First-principles data

Calculations on the (001) surface of Ti3Ta2C4 (space group C2/m) (6.5 Å film) with r2SCAN yield an E_vac − EF of 3.79 eV.

With PBEsol, we obtain for the (100) surface of Ru2Ni3Al5 (space group Cmmm) (8.1 Å film) an E_vac − EF of 4.90 eV.

With HSE06, we obtain for the (0001) IrZn₂Ge surface (space group P6₃/mmc, No. 194) (4.1 Å film) (remark: doubtful) an E_vac − EF of 3.44 eV.

With PBEsol, we obtain for the (010) M-terbium orthotantalate surface (10.9 Å film) (remark: doubtful: the run may have ended in a false, metastable or unconverged electronic or spin state) an E_vac − EF of 5.19 eV.

With PBEsol, we obtain for the (0001) Au₃Sn₃Bi surface (space group R3̄, No. 148) (12.1 Å film) an E_vac − EF of 4.33 eV.

With PBEsol, we obtain for the (001) TiGaAl surface (space group I4₁/amd, No. 141) (18.0 Å film) an E_vac − EF of 4.23 eV.

Calculations on the (112̄0) lanthanum orthoferrite surface (space group R3̄c, No. 167) (5.4 Å film) with r2SCAN yield an E_vac − EF of 4.12 eV.

With HSE06, we obtain for the (11-20) surface of ZrTa2NbN4 (space group P-6m2) (7.5 Å film) an E_vac − EF of 4.01 eV.